With r2SCAN, we obtain for orthorhombic MgInGa4 intermetallic in Immm a reflectivity at 450 nm of 82 %, a reflectivity at 550 nm of 77 %, a reflectivity at 633 nm of 73 % and a reflectivity at 650 nm of 72 %.
With r2SCAN, we obtain for SrPuO3 in Pnma an effective electron mass in the c direction of 4.2 m₀, an electron effective mass along a of 4.3 m₀ and an electron mass parallel to the b-axis of 15 m₀.